Within r2SCAN+rVV10, Fm-3m CoSi2(110) on Pm-3n Mo3Ga(100) is found to have a work of separation of 3.85 J/m², a shortest distance across of 2.28 Å and a contact potential of 0.781 eV.

F-43m BeTe(100) on Fm-3m PrN(100) was studied in r2SCAN+rVV10, where its work of separation equals 1.46 J/m², its shortest distance across equals 1.58 Å and its interface dipole equals 2.33 eV.

the CaS(100)/AlP(110) interface was studied in r2SCAN+rVV10, where its work of separation equals 0.407 J/m², its shortest distance across equals 2.39 Å and its interface dipole equals -1.30 eV.

rhombohedral ordered CdTe$_{0.25}$S$_{0.75}$ (space group R3m, no. 160) was studied in r²SCAN, where its density equals 5.06 g/cm³, its energy above competing phases equals 40 meV/atom and its cohesive energy equals 2.64 eV/atom.

the Sr$_{3}$As$_{4}$(010)/Ga$_{2}$AsP(100) [zincblende (110)] heterojunction was studied in r2SCAN+rVV10 with HSE06 band edges, where its valence offset (film less substrate) equals 0.302 eV and its conduction offset (film less substrate) equals -0.327 eV.

Within r2SCAN with HSE06 band edges, EuSi$_{2}$ in contact with GaAs(100) (remark: this method failed a lab check: a barrier's change between two contacts on one III–V crystal; this method failed a lab check: a barrier's change between two nitrides or other such compounds on Si or Ge) is found to have an electron barrier of 0.616 eV and a hole barrier of 0.610 eV.

Within r2SCAN+rVV10 with HSE06 band edges, the Zr$_{3}$GeO$_{8}$(101)/ScAlN$_{2}$(100) [wurtzite (11-20)] heterojunction, lattice match 2 is found to have a valence offset (film less substrate) of -0.838 eV and a conduction offset (film less substrate) of 0.668 eV.

Fm-3m Cu(111) on Pnma GeSe(100) was studied in r2SCAN+rVV10 with HSE06 band edges (remark: this method failed a lab check: a barrier's change between two metals on one substrate), where its electron barrier equals 0.674 eV and its hole barrier equals 0.658 eV.

Within r2SCAN+rVV10 with HSE06 band edges, an Au(111)/OsSb$_{2}$(010) stack (remark: this method failed a lab check: a barrier's change between two metals on one substrate) is found to have an electron barrier of 0.0654 eV and a hole barrier of 0.820 eV.

Within r²SCAN, Fe$_{3}$Ta on an a-HfO$_{2}$ substrate (remark: a learned potential made the glass; this method failed a lab check: effective work function on HfO₂) is found to have an effective work function of 3.88 eV.

CaGe2 on Ge(111) was studied in r²SCAN, where its interface energy equals 0.136 J/m².

the 2D heterostructure BN/MoO$_{3}$ was studied in HSE06 with r2SCAN's spin-orbit shift (remark: unreliable, as it has next to no gap), where its calculated lower sheet's gap equals 3.04 eV and its calculated upper sheet's gap equals 5.65 eV.

an Al(100)/Te$_{2}$SO$_{7}$(010) stack was studied in r2SCAN+rVV10 with HSE06 band edges (remark: this method failed a lab check: a barrier's change between two metals on one substrate), where its electron barrier equals 2.33 eV and its hole barrier equals 2.49 eV.

Pnma Ca2Si(100) on I41/amd HfSiO4(110) was studied in r2SCAN+rVV10 with HSE06 band edges, where its valence offset (film less substrate) equals 5.90 eV and its conduction offset (film less substrate) equals -0.715 eV.

Within r2SCAN+rVV10, P213 PtAl(100) on Fm-3m NdTe(100) is found to have a work of separation of 1.56 J/m², a shortest distance across of 2.73 Å and a contact potential of 1.59 eV.

Within r2SCAN+rVV10, the NbAu$_{2}$(10$\bar{1}$1)/body-centered cubic W(110) interface is found to have a work of separation of 4.73 J/m², a shortest distance across of 2.65 Å and a contact potential of -0.0584 eV.

Within r2SCAN+rVV10 with HSE06 band edges, a LuMg(110)/Sr$_{3}$GeO(100) stack (remark: this method failed a lab check: a barrier's change between two metals on one substrate) is found to have an electron barrier of 0.822 eV and a hole barrier of -0.165 eV.

Within r2SCAN+rVV10 with HSE06 band edges, the 2D heterostructure CdPSe$_{3}$/SnS is found to have an electron barrier from the lower sheet into the upper of -0.871 eV.

the ScAuSn(100)/NaTlO$_{2}$(10$\bar{1}$4) interface was studied in r2SCAN+rVV10, where its work of separation equals 1.16 J/m², its shortest distance across equals 1.79 Å and its interface dipole equals 0.164 eV.

Fm-3m LiCl(100) on Cmc21 Si2N2O(110) was studied in r2SCAN+rVV10 with HSE06 band edges, where its valence offset (film less substrate) equals -0.932 eV and its conduction offset (film less substrate) equals 0.310 eV.

Within r2SCAN+rVV10, the Bi$_{4}$Ge$_{3}$O$_{12}$(100)/TaON(100) interface is found to have a work of separation of 1.54 J/m², a shortest distance across of 1.92 Å and an interface dipole of -0.904 eV.

Within r2SCAN+rVV10, the GaAs(110)/hexagonal Si$_{3}$N$_{4}$(10$\bar{1}$0) interface is found to have a work of separation of 1.64 J/m², a shortest distance across of 1.89 Å and an interface dipole of -1.34 eV.

Within r²SCAN, Mg3Be on amorphous Al2O3 (remark: a learned potential made the glass) is found to have a work function of the parted electrode of 3.57 eV.

MnSi in contact with GaSb(100) was studied in r2SCAN with HSE06 band edges (remark: this method failed a lab check: a barrier's change between two contacts on one III–V crystal; this method failed a lab check: a barrier's change between two nitrides or other such compounds on Si or Ge), where its electron barrier equals 0.223 eV and its hole barrier equals 0.314 eV.